First-principles data

We ran r²SCAN molecular dynamics on the recoil ejection of S from the surface of surface obtained by adding 11.2 S atoms per nm² to bare Cu(110) (0.72 nm² slab at 0 K, outermost S with 4 bonds to substrate Cu, launched at 6.542 eV along the outward normal, single run) and found that its rise of the S (at 8.63 fs) is 0.53 Å, its rise of the S (at 18.4 fs) is 1.06 Å, its rise of the S (at 28.12 fs) is 1.50 Å, its rise of the S (at 42.51 fs) is 2.03 Å, its rise of the S (at 60.71 fs) is 2.56 Å and its rise of the S (at 79.16 fs) is 3.00 Å.